DFT results

compound; symmetry; system; theory; remark; result
W5As4; No. 87; (110)-oriented surface, thickness t = 6.8 Å; optPBE-vdW; -; density of states within about 0.2 eV of the Fermi level 0.711 states/eV per atom
Ta5Pt; C2/m; (100) surface, 4.8 Å film; HSE06; doubtful; density of states within about 0.2 eV of the Fermi level 0.717 states/eV per atom
CrAl8; I4/mmm; -; r2SCAN+SOC; -; "density of states within about 0.2 eV of the Fermi level 0.472 states/eV per atom; largest spin moment on one atom 3.114 μB; largest orbital moment on one atom, in size 0.011 μB"
Mg3Ga; No. 221; (111)-oriented surface, thickness t = 7.5 Å; LDA; -; density of states within about 0.2 eV of the Fermi level 0.384 states/eV per atom
HfTi4C5; C2/m; (110) surface, 8.8 Å film; HSE06; -; density of states within about 0.2 eV of the Fermi level 0.111 states/eV per atom
TaNb4Se2S2; C2/m; (001) surface, 13.9 Å film; HSE06; -; density of states within about 0.2 eV of the Fermi level 0.339 states/eV per atom
LaIrRhSnP; No. 129; -; PBEsol; -; "density of states within about 0.2 eV of the Fermi level 0.406 states/eV per atom; shear modulus (Hill average) 71.43 GPa; Young's modulus (Hill average) 186.2 GPa; elastic constant C11 232.6 GPa; elastic constant C12 130.8 GPa; elastic constant C13 113.6 GPa"
Zr2VS4Te2; No. 8; -; GAM; -; "density of states within about 0.2 eV of the Fermi level 0.571 states/eV per atom; spin polarisation near the Fermi level 75.94 %; largest spin moment on one atom 1.654 μB"
MnP-type platinum silicide; -; (110)-oriented surface, thickness t = 4.5 Å; WC; doubtful; density of states within about 0.2 eV of the Fermi level 0.400 states/eV per atom
ZrTiNb2N4; No. 156; -; PBEsol; -; "density of states within about 0.2 eV of the Fermi level 0.363 states/eV per atom; shear modulus (Hill average) 161.1 GPa; Young's modulus (Hill average) 411.0 GPa; elastic constant C11 551.6 GPa; elastic constant C12 182.2 GPa; elastic constant C13 169.5 GPa"
Mg3PdCu; No. 63; -; PBEsol; -; "density of states within about 0.2 eV of the Fermi level 0.340 states/eV per atom; shear modulus (Hill average) 31.31 GPa; Young's modulus (Hill average) 81.23 GPa; Poisson's ratio (Hill average) 0.297; longitudinal speed of sound in a polycrystal 4.736 km/s; transverse speed of sound in a polycrystal 2.545 km/s"
Ba3SrCa2; No. 123; (110)-oriented surface, thickness t = 13.2 Å; vdW-DF3-opt2; -; density of states within about 0.2 eV of the Fermi level 1.650 states/eV per atom